First-principles data

Compound; Symmetry; Method; Remark; ε(0)
AlGaInP3; #156; DFT-PBEsol; doubtful; 12
La4SO3Te2; #21; DFT-PBEsol; -; 40